DFT results

tetragonal Nb2Si (space group I4/mcm) / r2SCAN+SOC / formation energy from the elements: -0.6 eV/atom
tetragonal Nb2Pt (space group I4/mcm) / PBEsol / formation energy from the elements: -0.4 eV/atom